Calculated properties

compound  space group  case  method  remark  result  measured
AlInSb$_2$  P$\bar{4}$m2  uniaxially strained by -0.75% along [001]  LDA  -  strain energy 0.249 meV per atom; σ$_{uniaxial}$ (tensile > 0) -0.331 GPa  -
Sn$_6$C$_5$  C2/m  -  vdW-DF-cx  -  DOS within ~0.4 eV of E$_F$ 0.293 states/eV per atom  -
PtCoPd  P3m1  -  SevenNet-0 (machine-learned potential)  -  lowest zone-center optical phonon frequency (negative if imaginary) 63.52 cm^-1  -
Cd3SeTe2  P3m1  -  TPSS  -  effective mass of electrons 0.06 mₑ  -
SnGePb$_{12}$  R3m  -  GGA-PBEsol  -  DOS within ~0.4 eV of E$_F$ 0.299 states/eV per atom  -
TiCo  P4/nmm  -  LDA  -  average volume per atom 12.7 Å^3/atom  -
In$_2$GaAlN$_4$  P3m1  -  GW (G0W0 from PBE)  -  computed smallest direct gap 0.949 eV  -
In$_2$AlN$_3$  P$\bar{3}$m1  -  GGA-PBE  doubtful: it includes the strain energy of another functional's geometry  formation energy -0.06 eV atom⁻¹  -
ScGaN2  P-4m2  +3% uniaxial strain along [100]  LDA  -  directionally averaged hole effective mass (harmonic mean) 1.281 mₑ; strain energy 6.208 meV per atom; σ$_{uniaxial}$ (tensile > 0) 5.136 GPa  -
CaCu$_2$Ge$_2$  I4/mmm  -  GGA-PBEsol  -  DOS within ~0.2 eV of E$_F$ 0.303 states/eV per atom  -
RuSi$_2$  Fm$\bar{3}$m  in the unit cell of CoSi$_2$  PET-MAD-S 1.6 (machine-learned potential)  -  C$_{11}$ 409.7 GPa; C$_{12}$ 364.0 GPa; C$_{44}$ -2.50 GPa  -
cuprite Cu$_2$O  -  ε$_{biax}$ = +3% in the (111) plane, all other strains zero  PBE0  -  computed VBM–CBM gap 2.56 eV  unstrained Cu2O (Pn-3m): band gap 2.16 eV
WRu$_4$Ir  Amm2  -  GGA-PBE  -  DOS within ~0.2 eV of E$_F$ 0.826 states/eV per atom  -
hcp Ti  -  ε$_{biax}$ = +2.4% in the (0001) plane, all other strains zero  revTPSS  -  DOS within ~0.2 eV of E$_F$ 1.052 states/eV per atom; strain energy 13.40 meV per atom; mean biaxial stress (tension positive) 6.127 GPa  -
TiCrO$_2$  P$\bar{3}$m1  -  GGA-PBEsol  -  magnetic moment 0.99 μB/atom  -
WMoPt$_3$Al$_7$  P312  under biaxial strain of -4.5% in the (11$\bar{2}$0) plane  PET-OMat-S (machine-learned potential)  -  strain energy 52.08 meV per atom; mean biaxial stress (tension positive) -12.51 GPa  -